First-principles data

Crystal, Space group, Case, Method, Remark, Result
amorphous phase of In-Ga-Zn-O with 3:2:1 cation stoichiometry, -, "O atom (neighbours Ga at 1.81 Å (which has 4 O), In at 2.10 Å (5 O), In at 2.18 Å (5 O), In at 2.61 Å (6 O)), defect-free, quenched sample 1, 1 eV broadening, energy scale calibrated to ZnO's measured peak", LAK with a full core hole on r2SCAN geometries, such values missed their lab check; a learned potential made the glass, O K-edge XANES onset energy at σ = 0.25 Mb 531.89 eV; centroid energy of the O K-edge absorption spectrum between 528 and 548 eV 538.72 eV; energy of the 1st of 4 peaks in the oxygen K-edge X-ray absorption spectrum 533.7 eV; O K-edge absorption peak energy (2nd of 4 peaks) 536.8 eV; O K-edge absorption peak energy (3rd of 4 peaks) 540.5 eV; position of the 4th of 4 absorption peaks at the O K edge 543.2 eV
hydroxylated α-Al₂O₃ (0001) facet with bridge-bonded OH at a surface concentration of 15.3/nm², -, "O atom (in C10H14IrO4; bonded to C and Ir; O-C 1.28 Å, O-Ir 2.04 Å) of the adsorbed product of the step O-H* + Ir(acac)3 → O-Ir(acac)2* + Hacac, coverage 0.73 per nm²", PBEsol ΔSCF on r2SCAN+rVV10 geometries, not checked against measurements; the product may have lower forms, core-level O 1s binding-energy shift (relative to O bonded to C and Ir in gaseous Ir(acac)3) -1.65 eV
(001) nickel germanide surface, "Pnma, no. 62", "MnP-type structure, axes b < a < c, 17.4 Å slab, relaxed in the 1×1 cell, cut between atomic planes 1.00 Å apart, with Ge outermost on both sides, for the Ge atom 1.75 Å below the outermost atom", DFT (r2SCAN), -, atomic displacement along the outward surface normal from the bulk-truncated position 0.11 Å; lateral atomic relaxation from the bulk-truncated position 0.03 Å; QTAIM atomic charge 0.13 e; minimum Ge-Ni distance 2.335 Å
AlOs, "Pm3̄m, no. 221", "interstitial Br atom (Brᵢ), most stable site, Br next to 2 Al and 4 Os, Br taken from Br2 gas", r2SCAN+rVV10 on rescaled r2SCAN geometries, "not checked against measurements; the small cell strains the interstitial, raising its energy", solution energy without ZPE correction 8.16 eV; dissolution energy with r2SCAN zero-point correction 8.20 eV
"SiH(NMe2)3 adsorbed on W(110), with half a layer of O in threefold hollows (2×1)", -, "coverage 0.88 per nm², intact", r2SCAN+rVV10, "not checked against measurements; at best metastable, as a reacted form is lower in r2SCAN+rVV10", binding energy to the surface (negative if bound) -1.35 eV
bare Rh(111), -, "C atom (bonded to H and 2 C, and to Rh of the surface; one of 3 alike) of intact adsorbed Pt(MeCp)Me3, coverage 1.01 per nm²", r2SCAN ΔSCF on r2SCAN+rVV10 geometries, "its lab check passed, but had no case like this; partly dissociated, with a bond stretched by over 18%", "EB(C 1s) (EF = 0, calibrated to one experimental line) 283.74 eV"
the product complex of the gas-phase abstraction Ru(EtCp)(dmpd) + F → Ru(cyclo[C(CHCH3)CHCHCHCH])(dmpd) + HF, -, "doublet; dmpd: 2,4-dimethylpentadienyl", r2SCAN-D4//ωB97X-D3(BJ), not checked against measurements, "enthalpy minus the summed enthalpies of the isolated reactants, all at 298 K -246.6 kJ/mol"
indium(III) phosphide, -, "C–Cd complex (CP–CdIn), charge -1, spin 1/2, about C3v symmetry, nucleus: In with 4 P at 2.55 to 2.56 Å, 4.68 Å from the atom with the most spin, mean of 3 alike", r2SCAN on HSE06 geometries, -, spin-up minus spin-down electron count in the atom's Voronoi cell -0.001 electrons